Crystal, Symmetry, Method, Theoretical E_gap [eV]
GaAlAsSb, Pm, DFT-PBEsol, 0.00
TiTaGeSi3, C222, DFT-PBEsol, 0.00